First-principles data

Q: What does DFT-r2SCAN give for Na3ErCl6 in #165?
A: The calculated density is 2.93 g/cm3 and the energy relative to competing phases is 0 meV/atom.

Task: estimate the DFT-r2SCAN result for Hf3Mo2C4 in #164.
Answer: calculated density 11.49 g/cm3, energy relative to competing phases 60 meV/atom, cohesive energy Ec 7.46 eV per atom and total density of states (TDOS) at EF 0.38 per eV per atom

Task: estimate the DFT-PBEsol result for Na2CaCl4 in Pbam.
Answer: calculated density 2.22 g/cm3

Q: What does DFT-r2SCAN give for MgIrGa3 in #221?
A: The calculated density is 8.87 g/cm3, the energy relative to competing phases is 93 meV/atom, the cohesive energy Ec is 3.81 eV per atom and the total density of states (TDOS) at EF is 0.25 per eV per atom.

Q: What does r2SCAN+rVV10 give for Ba2HfS4 in I4/mmm?
A: The calculated density is 5.06 g/cm3, the energy relative to competing phases is 1 meV/atom and the cohesive energy Ec is 5.61 eV per atom.

Task: estimate the DFT-r2SCAN result for CrIr in #51 (no spin).
Answer: calculated density 15.83 g/cm3, cohesive energy Ec 5.40 eV per atom and total density of states (TDOS) at EF 0.82 per eV per atom

Task: estimate the DFT-r2SCAN result for BaMg2Si2 in I4/mmm.
Answer: calculated density 3.37 g/cm3, energy relative to competing phases -9 meV/atom, cohesive energy Ec 3.36 eV per atom and total density of states (TDOS) at EF 0.15 per eV per atom

Task: estimate the r2SCAN+rVV10 result for PaZrSb in #139.
Answer: calculated density 9.86 g/cm3, energy relative to competing phases 176 meV/atom, cohesive energy Ec 5.69 eV per atom and total density of states (TDOS) at EF 1.57 per eV per atom

Q: What does r2SCAN+rVV10 give for KLa2PTe2 in #164?
A: The calculated density is 4.88 g/cm3, the energy relative to competing phases is 36 meV/atom and the cohesive energy Ec is 4.72 eV per atom.

Q: What does DFT-r2SCAN give for EuNi2Ga3 in Cmcm?
A: The calculated density is 8.06 g/cm3, the energy relative to competing phases is -46 meV/atom, the cohesive energy Ec is 3.89 eV per atom and the total density of states (TDOS) at EF is 0.59 per eV per atom.

Q: What does DFT-PBE give for Rh6AgGe3Sb in #187?
A: The calculated density is 10.02 g/cm3, the energy relative to competing phases is 41 meV/atom, the cohesive energy Ec is 5.00 eV per atom and the total density of states (TDOS) at EF is 0.39 per eV per atom.

Q: What does DFT-r2SCAN give for Tb3Ni4Cd2 in #71?
A: The calculated density is 8.99 g/cm3, the energy relative to competing phases is 20 meV/atom and the total density of states (TDOS) at EF is 0.73 per eV per atom.

Task: estimate the DFT-r2SCAN result for Rh2GeSb in #14.
Answer: calculated density 9.86 g/cm3, energy relative to competing phases -29 meV/atom, cohesive energy Ec 4.90 eV per atom and total density of states (TDOS) at EF 0.20 per eV per atom

Q: What does DFT-r2SCAN give for cubic SnO2 in #205?
A: The calculated density is 7.54 g/cm3, the energy relative to competing phases is 99 meV/atom and the cohesive energy Ec is 4.75 eV per atom.
As measured, SnO2 (P42/mnm) has a cohesive energy of 1381.1 kJ/mol (atomisation enthalpy at 298 K). As measured, SnO2 (tetragonal, P42/mnm) has a density of 6.85 g/cm³ (298 K).

Q: What does r2SCAN+rVV10 give for Ti3Pt2Bi2 in #139?
A: The calculated density is 11.22 g/cm3, the energy relative to competing phases is 139 meV/atom, the cohesive energy Ec is 5.10 eV per atom and the total density of states (TDOS) at EF is 0.72 per eV per atom.

Task: estimate the DFT-r2SCAN result for AcNiGe2 in #63.
Answer: calculated density 8.53 g/cm3, energy relative to competing phases 62 meV/atom, cohesive energy Ec 4.65 eV per atom and total density of states (TDOS) at EF 0.51 per eV per atom